First-principles data

Crystal & Space group & System & Functional & Remark & Result \\
\hline
the gas-phase dissociative ionization e⁻ + Fe(CO)3(CNMe) → Fe(CO)2(CNMe)⁺ + CO + 2 e⁻ & - & CNMe: methyl isocyanide & B2GP-PLYP-D3(BJ)//ωB97X-D3(BJ) & not checked against measurements; a ground state's spin is unsure; spin-contaminated & thermochemical threshold energy at 0 K 7.59 eV \\
single gas-phase pair of neutral B and In atoms & - & lowest electronic state found, relative to the separate atoms & scalar-relativistic Hartree-Fock & not checked against measurements & interaction energy (1.5 Å apart) 6.148 eV; interaction energy (1.6 Å apart) 3.621 eV; interaction energy (1.8 Å apart) 0.747 eV; interaction energy (2 Å apart) -0.380 eV \\
amorphous InGaZnO4 of low density (4.75 g/cm³) & - & O atom (bonded to 1 In, 1 Ga and 1 Zn; to 2 In, 1 Ga and 1 Zn without the defect; 1.90 Å from the defect) at an O vacancy (charge 0; the missing O was bonded to 1 In, 1 Ga and 2 Zn; nearest metals Zn at 2.1 Å, Ga at 2.2 Å, In at 2.3 Å, Zn at 2.4 Å and Zn at 3.0 Å) & LAK on r2SCAN geometries & such values missed their lab check; a learned potential made the glass & quadrupole coupling C_Q of ¹⁷O 4.75 MHz \\
gaseous TaFCl3 & - & name: trichlorofluorotantalum & ωB97X-D3(BJ) & - & Hirshfeld charge on the Ta atom 0.64 e; Hirshfeld charge on the F atom -0.21 e; Hirshfeld charge on each Cl atom -0.14 e; Hirshfeld spin population on the Ta atom 0.80; Hirshfeld spin population on the F atom 0.03; Hirshfeld spin population on each Cl atom 0.06 \\
GaSb & F-43m, No. 216 & hexagonal stacking band of 4 layers on (111), both faces together, repeated every 57 Å & DFT-r2SCAN & not checked against measurements; a shift away from the gap comes only from the repetition & calculated band gap narrowing 0.034 eV; valence band edge relative to the perfect crystal's 0.052 eV; conduction band edge relative to the perfect crystal's 0.018 eV \\
OZn & - & defect pair of Cu replacing Zn and F replacing O, charge +1, spin 1/2, about Cs symmetry, nucleus: Cu with 3 O at 1.87 to 1.90 Å, part of the defect and with the most spin & PBEsol on HSE06 geometries & - & net spin on the atom (in its Voronoi cell) 0.551 electrons \\
amorphous Si$_3$N$_4$ functionalized with NH$_2$ (4.3/nm²) and NH (4.3/nm²) & - & etch step (*N)2SiF2 + HF(g) + NH3(g) → (*N)SiF3 + *NH + NH3(g) (HF breaking the Si-N back bond, with NH3 as the proton's relay; once the site has reacted with 1 HF), at the Si that starts bonded to F at 1.59, F at 1.61, N at 1.73 and N at 1.75 Å, whose 1.75 Å bond breaks, 1.16 nm² cell & transition-state theory on r2SCAN+rVV10 & this method missed its lab check on barriers; a lower path may exist; its edge-sharing tetrahedra may be unusually reactive; one patch of a glass that a learned potential made; one site of one small amorphous model; the surface is metastable, as it has a lower form & log10 of the rate constant of crossing the barrier in s⁻¹ (from the adsorbed state, 25 °C) -11.1; log10 of the rate constant of crossing the barrier in s⁻¹ (from the adsorbed state, 250 °C) -1.8; log10 of the rate constant of crossing the barrier in s⁻¹ (from the adsorbed state, 600 °C) 3.1 \\
gas-phase ion-pair formation e⁻ + Ru(CO)4(SMe2) → Ru(CO)4⁻ + Me2S⁺ + e⁻ & - & - & B2GP-PLYP-D3(BJ)//ωB97X-D3(BJ) & not checked against measurements & thermochemical threshold energy at 0 K 7.82 eV \\
gaseous CF3COMe & - & name: 1,1,1-trifluoroacetone & ωB97M-V without VV10//ωB97X-D3(BJ) & - & dipole moment 2.70 D; mean static electronic polarizability 6.44 Å³ \\
clean m-HfO$_2$(-111) & - & F atom (in C4F5; bonded to C; F-C 1.30 Å; one of 2 alike) of reacted hexafluorobutadiene (split into C4F5 (on Hf and O) and F (on Hf)), coverage 0.76 per nm² & HSE06 ΔSCF on r2SCAN+rVV10 geometries & not checked against measurements; other products may be lower & core-level F 1s binding-energy shift (relative to F bonded to C in gaseous C4F6, 1.31 Å from its heavy neighbour) -1.13 eV \\
Mg-doped wurtzite ZnO with Mg on 66.7% of cation sites & - & (0001) film at -2% biaxial strain, one quasi-random Mg32Zn16O48 cell, single domain & DFT (LDA) & the same calculation in r2SCAN+rVV10 missed its lab check & piezoelectric constant d33,f of a clamped film (along its normal) 6.02 pm/V \\
OH-terminated amorphous Ta$_2$O$_5$ (4.7 OH nm⁻²) & - & reaction O-H* + HfCl4 → O-HfCl3* + HCl at a full inhibitor layer of bis(dimethylamino)dimethylsilane (bound by SiMe2(NMe2)2 + H* → SiC4H12N* + C2H7N; 3.1 per nm²), 1.27 nm² cell & HSE06-D3(BJ)//r2SCAN+rVV10 & not checked against measurements; one patch of a glass that a learned potential made; the separated products may be too high; the slab has a lower form & reaction energy (from the separated reactants to the separated products) 0.75 eV \\
gas-phase dissociative ionization e⁻ + SnMeBr → SnMe⁺ + Br + 2 e⁻ & - & - & CCSD(T)//ωB97X-D3(BJ) & not checked against measurements & thermochemical threshold energy at 0 K 10.19 eV \\
hydroxylated α-Al$_2$O$_3$(0001) slab with 15.3 bridging OH per nm² of surface & - & ordered monolayer of the silanetriol C8H20O3Si (O-H* + R-Si(OH)3 → O-Si(OH)2R* + H2O, R = octyl), 5.11 molecules per nm², 1 per cell & rev-vdW-DF2 & the silanes aren't cross-linked & number of gauche bonds in the tails 0 per cell; mean number of bonds to the surface 1 per molecule; bond length from the molecule's Si to the surface's O 1.66 Å \\
alpha-quartz O$_2$Si & - & defect pair of Al replacing Si and As replacing Si, charge +1, spin 1/2, about C1 symmetry, nucleus: As with 4 O at 1.65 to 1.68 Å, part of the defect, 4.05 Å from the atom with the most spin & PBEsol on HSE06 geometries & HSE06, which gave the structure, may spread the hole too far; the isotropic part lacks core polarization; in a test radical the isotropic part was over 25% off the all-electron value & isotropic ⁷⁵As hyperfine coupling a -1.37 MHz; axial ⁷⁵As hyperfine coupling b (A∥ = a + 2b) 0.11 MHz \\
reaction Ni(acac)* + H* → Ni* + Hacac* on Ni/Si-terminated NiSi(111) & - & Hacac: acetylacetone (enol), acac: acetylacetonate & RPBE//rev-vdW-DF2 & this method puts whole depositions too far uphill & reaction energy (each species adsorbed separately) 1.01 eV \\